Simulation summary

With B3LYP-D4/C-PCM, we obtain for the first transition state in the aqueous cleavage of the Si-Si bond of SiH-Si under the dimer of a nine-atom cage cut from Si(100) and capped with H (a cluster model of silicon) by HF2⁻ (3 further explicit waters, etchant at 1 mol/L, direct path with no adduct; at this point: Si-F forms and Si-Si breaks) a Si(central)–Si(leaving) bond length of 3.436 Å, an imaginary frequency (absolute value) of 38 1/cm, a forming Si–F bond distance of 1.667 Å and a ∠(incoming group···central atom–leaving group) of 74 °.
With r²SCAN on HSE06 geometries, we obtain for the point defect V_O in wurtzite zinc oxide (charge +1, spin 1/2, about C3v symmetry, nucleus: Zn with 3 O at 1.93 to 1.94 Å, with the most spin, mean of 3 alike) (remark: this charge is never the stable one) a CQ(⁶⁷Zn) of 43.6 MHz and a N↑ − N↓ in the atom's Voronoi cell of 0.148 electrons.
Calculations on the reaction C3H7O* + H2 → iPrOH + H* at a full inhibitor layer of isopropanol (bound by iPrOH + OH* → C3H7O* + H2O; 3.6 per nm²) on amorphous Al2O3 with 7.2 OH/nm² (1.11 nm² supercell) with r²SCAN+rVV10 (remark: one patch of a glass that a learned potential made; the slab has a lower form) yield a zero-point vibrational energy (ZPVE) correction to the transition-state energy vs separated reactants of 0.14 eV.
With r²SCAN+rVV10, we obtain for HF adsorbate on F-modified α-cristobalite SiO2(101) (F: 4.9 nm⁻²) (adsorbed as the whole molecule, 0.61 per square nanometre) a Bader net charge on the adsorbed molecule or its fragments of -0.02 e and a vacuum level shift ΔE_vac due to adsorption of 0.11 eV.